Simulation summary

When a Co atom occupying a Si lattice site (Co_Si) in 3C-silicon carbide (3C, charge state -2, S = 3/2, approximately Td symmetry) is calculated with PBEsol on HSE06 geometries, the total spin population on the C atoms is 0.79 electrons, the total spin population on the Co atoms is 1.42 electrons and the total spin population on the Si atoms is 0.79 electrons.